Computed values

Crystal; Space group; experimental value; Method; Result
Co2Mn3O8; Pmn21; -; r2SCAN+U; "electron occupation of the 3d subshell per cobalt atom 7.1; occupied Co 3d band center relative to the valence band maximum -2.65 eV; electron occupation of the 3d subshell per manganese atom 4.8; occupied Mn 3d band center relative to the valence band maximum -4.36 eV; electron occupation of the 2p subshell per oxygen atom 5.0; occupied O 2p band center relative to the valence band maximum -3.64 eV"
YRhPtIn; F-43m; -; r2SCAN meta-GGA; "interband ε_2 at 3 eV 9.8; interband ε_2 at 5 eV 7.5"
LaZn₃Al; #67; -; r2SCAN meta-GGA; "second-order elastic constant C11 126 GPa; second-order elastic constant C12 61.2 GPa; second-order elastic constant C13 47.2 GPa; second-order elastic constant C22 116 GPa; second-order elastic constant C23 60.2 GPa; second-order elastic constant C33 125 GPa"
Ag2CoCr2S6; C2/m; -; r2SCAN meta-GGA; theoretical full band gap of the gapped spin channel 1.28 eV
Rb₂SrSn₂S₄; #12; -; r2SCAN+rVV10; conduction-band effective mass 0.42 m_0
MgCoSi; #129; -; r2SCAN meta-GGA; "reflectance trough wavelength 440 nm; reflectance at the dip minimum 38 %"
rock-salt caesium chloride; #225; CsCl (phase not stated): bulk modulus 18.2 GPa (298 K, adiabatic, from single-crystal elastic constants, ultrasonic); r2SCAN+rVV10; "linear pressure coefficient of E_g 137 meV/GPa; theoretical dE_g/d ln V -2.22 eV; theoretical direct-gap volume deformation potential a_V -3.26 eV; inverse volume compressibility 16.2 GPa"
ordered BaTe₀.₅Se₀.₅; #123; -; r2SCAN+rVV10; V/N 39.8 Å^3/atom